Within GGA-PBEsol, chromium vanadium hafnium nitride (CrVHfN3) (#156) is found to have a formation enthalpy of -1.1 eV atom⁻¹.